NbO$_6$SbTi (P2$_1$/c, monoclinic) | r2SCAN | net magnetization: 0.00 μB per atom
H$_6$RhTh (R-3m, rhombohedral) | r2SCAN | ΔE$_f$: -0.42 eV per atom
ScMoB4 (Pbam) | a learned potential, at 300 K with vibrations, on a structure that the potential relaxed and DFT didn't | finite-temperature volume V at room temperature (MLIP, vibrations included): 9.85 Å3/atom
Ga$_2$Y (P6/mmm, hexagonal) | r2SCAN | computed E$_g$: 0.00 eV; vs experiment: band gap = 0 eV (C32, a metal, no gap)
calcium metatantalate (Immm, orthorhombic) | r2SCAN | computed E$_g$: 2.87 eV; vs experiment: CaTa2O6 (phase not stated): band gap = 4.0 eV
BeCu$_2$Li$_3$ (C2/m, monoclinic) | isotropic Eliashberg theory in PBEsol | superconducting T$_c$ within the isotropic approximation to Eliashberg theory: 0.4 K
Pr4Sc5Rh7O24 (P21/c) | r2SCAN | mean atomic volume: 11.4 Å3/atom
BaGa$_2$In$_2$ (I4/mmm, tetragonal) | r2SCAN | mean atomic volume: 26.7 Å3/atom
NaSmMnO4 (I4mm) | r2SCAN | mean atomic volume: 11.5 Å3/atom
CoF₆KRb₂ (#225) | r2SCAN | ΔE$_f$: -2.77 eV per atom
Br$_2$ILa (Pmmn, orthorhombic) | r2SCAN+rVV10 | mean atomic volume: 37.1 Å3/atom
antifluorite sodium monosulfide | r2SCAN, fully quasi-harmonic | fully quasi-harmonic mean linear thermal expansivity at room temperature computed with r2SCAN: 28.6 ppm/K
lithium tetrachlorogallate (I-4, tetragonal) | G0W0@r2SCAN (with r2SCAN's spin-orbit coupling added) | computed G0W0+SOC direct band gap: 8.02 eV | computed difference between the direct and fundamental band gaps (G0W0+SOC): 0.00 eV
BInO$_4$Zn (C2/m, monoclinic) | r2SCAN | net magnetization: 0.00 μB per atom
Sr2SBr2 (P-3m1) | PBEsol's harmonic phonons | phonon-induced band gap shift at room temperature excluding thermal expansion: -313 meV | change in E$_g$ due to zero-point motion at fixed cell parameters: -168 meV
bismuth orthophosphate (Cm, monoclinic) | r2SCAN | ΔE$_f$: -2.07 eV per atom; vs experiment: BiPO4 (monoclinic, P21/c): formation enthalpy = -1173 kJ/mol